Calculated properties

TcKBrCl6 (space group C2)
functional: r2SCAN+rVV10
hull distance: 72 meV atom⁻¹
cohesive energy of the solid: 2.98 eV per atom
volumetric mass density: 2.64 g/cm³